{"formula": "Mg(XeF2)2(AsF6)2", "sg": "Pbam", "xc": "r²SCAN", "ion-clamped dielectric constant (r²SCAN)": 2.10}